compound	space group	system	functional	remark	result
gas-phase ion-pair formation e⁻ + TiCl3(OEt) → TiCl2(OEt)⁺ + Cl⁻ + e⁻	-	-	r²SCAN-D4//ωB97X-D3(BJ)	not checked against measurements	thermodynamic threshold (T = 0 K) 8.47 eV
1T-HfS2	P-3m1	interstitial Ta	HSE06	a lower state may be missing; spin-orbit coupling matters here, and is left out; a less sure level; less sure for a partly filled d or f shell; this method missed its lab check	transition level ε(3+/2+) measured from the VBM 1.11 eV; transition level ε(3+/2+) measured down from the CBM 0.73 eV; transition level ε(2+/+) measured from the VBM 1.43 eV; transition level ε(2+/+) measured down from the CBM 0.40 eV
clean InP(110) surface	-	reaction SiH4(g) → SiH3* + H* (dissociative adsorption; SiH3 goes to the P atom and H to the In atom) at two bonded surface atoms (bare In and bare P), 1.47 nm² supercell	RPBE//r²SCAN+rVV10	r2SCAN+rVV10 missed its lab check on barriers	E_act (adsorbed reactants → TS) 1.16 eV; ΔE‡ relative to separated reactants 1.26 eV; activation barrier for the reverse reaction 1.34 eV; overall activation energy (maximum energy increase from any state to any later state) 1.26 eV
Al2Li3	R-3m	r2SCAN-relaxed structure	PBEsol	-	average carrier speed at the Fermi level 9.38 ×10⁵ m/s
SiO2 (amorphous, surface OH: 4.1 nm⁻²)	-	band of the N-C stretch of CH3 bonded to N (mixed with the skeletal bend at Hf bonded to three N and O; N-C stretch of CH2 bonded to C and N; the higher in wavenumber of 2 such; 2 modes per cell) at the reacting site before the step O-H* + O-Hf(NEtMe)3* → (O)2Hf(NEtMe)2* + HNEtMe (earlier: Hf(NEtMe)4 binds at O-H and loses NEtMe as HNEtMe), cell area 1.5 nm²	rev-vdW-DF2	not checked against measurements; one small patch, and a learned potential made the glass	IR intensity per cell with the field normal to the surface 0.9 km/mol
gaseous tetrakis(ethylmethylamido)titanium (Ti(NEtMe)4)	-	C atom (bonded to 2 H, N and C; one of 4 alike), isolated molecule	r²SCAN on r²SCAN+rVV10 geometries	-	initial-state Bader charge of C (no core hole) 0.50 e; Bader charge of C with the core hole (hole charge included) -0.68 e
Al-for-Ir substitution at the CSL interface of IrAl(110) and WC-type TaN(0001) (Ta-terminated)	-	antisite areal density 1/1.14 nm⁻², 9:16 coincidence-site supercell, twisted by 5.9°, with -0.4% and -4.2% strain on TaN	r2SCAN	not checked against measurements; an idealized interface, with no sites tried inside the TaN; the host has moments that may be an artifact; the conductor would break within itself first	antisite segregation energy to the free IrAl fracture surface relative to a substitutional site in bulk IrAl (negative if bound) -1.76 eV
gas-phase conversion of Co(CH2CHCH2)(CO)3 to Co(HCOO)(CO)3 via protonolysis by HCOOH with release of CH3CHCH2	-	-	r²SCAN-D4//ωB97X-D3(BJ)	the same calculation in ωB97M-V missed its lab check on activation energies	enthalpic barrier at 298 K from infinitely separated reactants along the triplet reaction path 132.2 kJ mol⁻¹
amorphous InGaZnO4 generated with a cooling rate of 270 K/ps	-	O atom (bonded to 2 Ga and 1 Zn at 1.79 to 2.01 Å), no defects, quench #2	HSE06 on r²SCAN geometries	such values missed their lab check; a learned potential made the glass; the sign means little, as η is near 1	¹⁷O C_Q 5.20 MHz
isolated Ir adatom on strained Ta(110) (in-plane εxx = εyy = −1.5%)	-	-	r²SCAN+rVV10	not checked against measurements	lowest hopping diffusion barrier 0.760 eV
cyclo[CCHCHCHCHCH](ads) + O(ads) → cyclo[CCCHCHCHCH](ads) + OH(ads) on Rh(211)	-	-	RPBE//rev-vdW-DF2	not checked against measurements	surface reaction energy ΔE, each adsorbate in its own cell -0.11 eV
gaseous HfI2	-	name: hafnium diiodide	PBE0-D3(BJ)//ωB97X-D3(BJ)	not checked against measurements; probably a little low, as the bonds to iodine come out too short	electron affinity (vertical) 1.31 eV; VDE (anion) 1.44 eV
Si–C bond cleavage in the SiC or SiCO cluster model Si(OH)3-C(SiH3)3 by OH⁻ in aqueous solution	-	microsolvated by 3 extra waters, 1 mol/L etchant, associative route	ωB97M-V/C-PCM//B3LYP-D4	this method missed its lab check	Gibbs energy of activation at 25 °C taken as the largest increase from the reactants or any preceding minimum 62.3 kJ mol⁻¹; log10(k_Eyring/s⁻¹) per bond at 25 °C with 1 mol/L etchant 1.9
Ag in place of one Si atom 3.1 Å below the Ni-terminated δ-Ni2Si(100) surface	-	axes b < a < c	RPBE on rescaled rev-vdW-DF2 geometries	the same calculation in rev-vdW-DF2 missed its lab check on pure metals	segregation energy E_seg with respect to the same type of site at a depth of 3.5 Å (negative if this site is favoured) 0.02 eV
clean (110) facet of W	-	reaction WCl5 → WCl4* + Cl* at a full inhibitor layer of aniline (bound by aniline → C6H6N* + ½ H2; 2.0 per nm²), 1.48 nm² supercell	rev-vdW-DF2//r²SCAN+rVV10	not checked against measurements; from a constrained structure, not a true saddle; the inhibitors move aside, over an unknown barrier	apparent barrier (transition state vs. separated reactants) -3.56 eV; surface reaction barrier starting from the adsorbed state 0.57 eV
rutile TiO2	-	(101) film at -3% biaxial strain, space group P21/c, the ideal rutile cell's axes	r²SCAN+rVV10	this method missed its lab check; r2SCAN+rVV10 missed a lab check of how strain shifts anatase's soft mode; undoped rutile TiO2 comes out much too soft	frequency of the a-polarised soft phonon 118 cm^-1; wavenumber of the soft transverse optical phonon polarised along b 92 cm^-1; ω_soft (E ∥ c) 118 cm^-1; soft-mode share of the a-axis lattice permittivity 0.80; soft-mode dielectric strength normalised to the sum over all polar phonons (E ∥ b) 0.21; proportion of the ionic dielectric response along c arising from the soft phonon 0.57
N_O in amorphous In-Ga-Zn-O (In:Ga:Zn = 1:3:2)	-	O site with nearest neighbors before doping at 1.86, 1.87, 2.19 Å (Ga) and 2.30 Å (In), EC − EF = 0, energies referred to ½N2 and ½O2	HSE06 (relaxed in HSE06)	a learned potential made the glass; not checked against measurements, and a related check on crystals missed; one site in one model; includes a lasting rearrangement of the glass	defect formation energy E^f[X^q] for q = +1 5.64 eV
the gas-phase dissociative ionization e⁻ + GeH2(SMe2) → GeH(SMe2)⁺ + H + 2 e⁻	-	-	B2GP-PLYP-D3(BJ)//ωB97X-D3(BJ)	not checked against measurements	thermodynamic threshold (T = 0 K) 9.07 eV
isolated Ir adatom at an Ta-alloyed A-type step edge on Ir(111) (Ta in alternate edge sites)	-	-	transition-state theory on r²SCAN+rVV10	this method missed its lab check on barriers; the added element's arrangement is assumed; the prefactor is assumed, and may be tenfold off	per-path rate constant for interlayer exchange down the step at 25 °C 5700 s⁻¹; per-path rate constant for interlayer exchange down the step at 100 °C 310000 s⁻¹; per-path rate constant for interlayer exchange down the step at 250 °C 2.9e+07 s⁻¹; per-path rate constant for interlayer exchange down the step at 400 °C 3.6e+08 s⁻¹
tetragonal (P42/nmc) HfO2 with Gd on 6.25% of the cation sites and compensating vacancies on 1.56% of the O sites	-	clamped to the polar phase's (001) plane at +1% biaxial strain, in its own lowest orientation, one quasi-random Hf30Gd2O63 cell	LDA	the same calculation in r2SCAN+rVV10 missed its lab check; the tetragonal cell is distorted, and is tetragonal only on average	mean static k value at fixed strain 17.0; clamped out-of-plane static dielectric constant with the c axis lying in the film plane 19.1; lowest eigenvalue of the clamped static dielectric tensor 13.9; intermediate principal component of the static permittivity tensor (clamped) 17.7; largest principal low-frequency dielectric constant, clamped (fixed strain) 19.4
gaseous CdS	-	name: cadmium monosulfide	ωB97M-V without VV10//ωB97X-D3(BJ)	not checked against measurements	α_iso (static, electronic) 10.4 Å3
Pt(MeCp)Me3 adsorbed on fluorinated α-Al2O3(0001), with 15.3 bridging F per nm²	-	undissociated, 0.73 molecules/nm²	RPBE-D3//r²SCAN+rVV10	not checked against measurements	E_ads (negative for stable adsorption) -0.51 eV
gas-phase reaction Zr(NHtBu)(NMe2)3 → Zr(NH2)(NMe2)3 + Me2C=CH2	-	-	r²SCAN-D4//PBE0-D3(BJ)	not checked against measurements	molar enthalpy of reaction, Δ_rH_m, at 298 K 69.1 kJ mol⁻¹
RuO2(101)/PbZr0.5Ti0.5O3(001)/RuO2(101) capacitor (P4mm film, O-terminated electrodes) under short-circuit conditions	-	11 cation planes thick, ending in PbO, ordered alloy, rutile RuO2 strained to fit the film, single domain	spin-polarized r²SCAN+rVV10 on geometries relaxed without spin	the same calculation in HSE06 missed its lab check; the electrode is strained by up to 5.5%; an interface reacted	EC − EF at the interface that the polarisation points away from 1.91 eV; electron Schottky barrier height with polarization pointing toward the interface 1.05 eV; Φp (P pointing away from the interface) 0.91 eV; hole barrier height for polarization directed toward the interface 1.77 eV
gaseous Si(vinyl)2	-	name: divinylsilicon	ωB97M-V without VV10//ωB97X-D3(BJ)	-	dipole moment μ 1.20 D
CN adlayer on Si-terminated TaSi2(10-12)	-	surface cell area 1.53 nm²	r²SCAN+rVV10//rev-vdW-DF2	not checked against measurements; the surface itself rearranges; lies above a mixture of thinner and denser layers in rev-vdW-DF2	mean energy of formation per adspecies at a surface density of 7.9 nm⁻², relative to CH4(g), NH3(g) and H2(g) 2.70 eV
BSG (Si30B8O72, B:Si = 4:15)	-	reaction B-O + NH3 → B-NH2 + H-O of one molecule with one B-O bond, for one 1.36 Å B–O bond chosen for a low-energy transition state, attacked B bonded to 3 O, leaving O bonded to 1 B and 1 Si with a bond angle of 141°	r²SCAN on r²SCAN+rVV10 geometries	the same calculation in r2SCAN+rVV10 missed its lab check on reaction energies; the glass is a bond-switching model	E(product) − E(empty glass) − E(free molecule) -0.09 eV
amorphous In-Zn oxide (In:Zn = 1:5)	-	Zn atom (bonded to 4 O; 3.68 Å from the defect) at an O vacancy holding two H (charge +2; as one H on metal and a hydroxyl; the missing O was bonded to 1 In and 3 Zn; nearest metals Zn at 1.9 Å, Zn at 2.2 Å, In at 2.3 Å, Zn at 2.8 Å and Zn at 3.1 Å)	r2SCAN	not checked against measurements; a learned potential made the glass; without the cell's charged background, about 0.2 eV higher per unit of positive charge; with the core hole its sign may differ	initial-state Zn 1s binding energy relative to the average for zinc in the defect-free film -0.17 eV; initial-state ΔBE(Zn 1s) vs. the same atom without the defect -0.02 eV
unmodified HfO2(001) in the monoclinic phase	-	ordered monolayer of the carboxylic acid C13H26O2 (R-COOH → RCOO* + H*, R = dodecyl, H* on a surface anion), 3.79 molecules/nm², 1 per cell	rev-vdW-DF2	not checked against measurements; includes a rearrangement of the surface	monolayer formation energy per molecule from the uncoated substrate and the vapor (negative values favorable) -3.33 eV; ΔE_rxn per unit area (vs uncoated surface + gas, negative if exothermic) -12.6 eV/nm²
N on an outer site of S in free-standing monolayer TiS3	-	-	rev-vdW-DF2	a carrier spreads over the cell; not checked against measurements	E_f(q=0), references N2 gas and α-S 1.59 eV
gas-phase dissociation SiEt4⁺ → SiEt3⁺ + C2H5	-	-	ωB97M-V//ωB97X-D3(BJ)	not checked against measurements	D(0 K) 1.05 eV
gas-phase abstraction Ni(EtCp)2 + OH → Ni(cyclo[C(CHCH3)CHCHCHCH])(EtCp) + H2O	-	-	transition-state theory with Eckart tunneling on PW6B95-D3(BJ)//ωB97X-D3(BJ)	not checked against measurements; overstated, as the saddle lies below the reactants	log10 k_HPL at 100 °C (k in cm³/molecule/s) -11.5; log10 k_HPL at 200 °C (k in cm³/molecule/s) -12.1; log10 k_HPL at 300 °C (k in cm³/molecule/s) -12.4; log10 k_HPL at 400 °C (k in cm³/molecule/s) -12.6